First-principles data

Calculations on an ordinary Si-Si bond with 2 additional hydrogen atoms close to the interface between SiO$_2$ and Si$_{0.5}$Ge$_{0.5}$(001) coherently strained to Si (located in Si$_{0.5}$Ge$_{0.5}$, interface 1 at a distance of 1.6 Å) with DFT (r2SCAN) (remark: one site in one model; shallow levels aren't counted; includes a wider rearrangement of the stack; its depth differs with its charge) yield a charge state stable throughout the band gap of Si$_{0.5}$Ge$_{0.5}$ of 0.00 e.